Calculated properties

When the reactant complex of the gas-phase ligand exchange Pt(acac)2 + Zn(C2H5)2 → Pt(C2H5)(acac) + Zn(C2H5)(acac) (singlet; acac: acetylacetonate) is calculated with ωB97X-D3(BJ), the length of the Pt–O bond that is cleaved in the reaction is 1.98 Å, the Pt-O MBO (bond broken on reaction) is 1.14, the length of the Zn–C bond that is cleaved in the reaction is 1.98 Å, the Zn-C MBO (bond broken on reaction) is 0.97, the Pt–C separation for the bond created by the reaction is 4.32 Å and the Mayer bond order of the new Pt–C bond made by the reaction is 0.00.

When the gas-phase protolysis Pt(MeCp)(CH3)3 + HCOOH → Pt(HCOO)(MeCp)(CH3)2 + CH4 is calculated with ωB97X-D3(BJ), the d(Pt–O) of the new bond in the first product is 2.04 Å, the Mayer bond index for the Pt-O bond formed in the first product is 0.64, the Hirshfeld partial charge on the Pt atom of the first product is 0.55 e, the distance between the newly bonded H and C atoms in the second product is 1.10 Å and the Mayer bond order of the new H-C bond in the second product is 1.00.

When the gas-phase protolysis PtCl2(CO)2 + HCOOH → Pt(HCOO)Cl(CO)2 + HCl is calculated with ωB97X-D3(BJ), the d(Pt–O) of the new bond in the first product is 2.01 Å, the Mayer bond index for the Pt-O bond formed in the first product is 0.57, the Hirshfeld partial charge on the Pt atom of the first product is 0.37 e, the distance between the newly bonded H and Cl atoms in the second product is 1.28 Å and the Mayer bond order of the new H-Cl bond in the second product is 0.99.

When the gas-phase protolysis Pt(MeCp)(CH3)3 + H2O2 → Pt(MeCp)(CH3)2(OOH) + CH4 is calculated with ωB97X-D3(BJ), the d(Pt–O) of the new bond in the first product is 2.00 Å, the Mayer bond index for the Pt-O bond formed in the first product is 0.77, the Hirshfeld partial charge on the Pt atom of the first product is 0.53 e, the distance between the newly bonded H and C atoms in the second product is 1.10 Å and the Mayer bond order of the new H-C bond in the second product is 1.00.

We ran ωB97X-D3(BJ) on gaseous Pt(OH)⁺ (triplet, cation of: hydroxoplatinum) and found that its Pt–O distance is 1.834 Å.

When gaseous Pt(hfac)2 (hfac: hexafluoroacetylacetonato) is calculated with PBE0-D3(BJ), the Pt-O bond distance, center to ligand is 1.972 Å, the IAO net atomic charge on the central platinum atom is 0.89 e and the Bader partial charge on the Pt centre is 1.06 e.

We ran ωB97X-D3(BJ) on the transition state of the gas-phase ligand exchange Pt(acac)2 + Al(CH3)3 → Pt(acac)(CH3) + Al(acac)(CH3)2 (singlet path; acac: acetylacetonate) and found that its length of the breaking Pt–O bond is 2.03 Å, its Mayer bond order for the Pt-O bond being cleaved is 0.51, its length of the breaking Al–C bond is 2.73 Å, its Mayer bond order for the Al-C bond being cleaved is 0.20, its forming Pt–C bond length is 2.04 Å and its MBO of the forming Pt–C bond is 0.93.

We ran ωB97X-D3(BJ) on the product complex of the gas-phase ligand exchange Pt(acac)2 + AlH3 → PtH(acac) + AlH2(acac) (singlet; acac: acetylacetonate) and found that its length of the Pt–O bond that is cleaved in the reaction is 2.00 Å, its Pt-O MBO (bond broken on reaction) is 0.51, its length of the Al–H bond that is cleaved in the reaction is 2.10 Å, its Al-H MBO (bond broken on reaction) is 0.22, its Pt–H separation for the bond created by the reaction is 1.57 Å and its Mayer bond order of the new Pt–H bond made by the reaction is 0.75.

We ran ωB97X-D3(BJ) on gaseous PtOCl⁺ (triplet, cation of: chlorooxoplatinum) and found that its Pt–O distance is 1.696 Å, its Pt–Cl distance is 2.141 Å and its θ_Cl-Pt-O is 117 deg.

When gaseous PtOF⁺ (triplet, cation of: fluorooxoplatinum) is calculated with ωB97X-D3(BJ), the Pt–O distance is 1.673 Å, the Pt–F distance is 1.813 Å and the θ_F-Pt-O is 145 deg.

When the reactant complex of the gas-phase ligand exchange Pt(acac)2 + AlH(CH3)2 → PtH(acac) + Al(acac)(CH3)2 (singlet; acac: acetylacetonate) is calculated with ωB97X-D3(BJ), the length of the Pt–O bond that is cleaved in the reaction is 2.00 Å, the Pt-O MBO (bond broken on reaction) is 1.02, the length of the Al–H bond that is cleaved in the reaction is 1.62 Å, the Al-H MBO (bond broken on reaction) is 0.92, the Pt–H separation for the bond created by the reaction is 4.38 Å and the Mayer bond order of the new Pt–H bond made by the reaction is 0.00.